Calculated properties

1. Hf<sub>3</sub>Co<sub>4</sub>Ni<sub>2</sub>Si<sub>6</sub> (space group Fmmm): PW91 (remark: doubtful: it includes the strain energy of another functional's geometry) ΔE vs. F222 order -9.100 meV atom⁻¹
2. ScGeSbTe<sub>4</sub> (space group P2): DFT-PBE (remark: doubtful: it includes the strain energy of another functional's geometry) ΔE vs. F222 order 9.977 meV atom⁻¹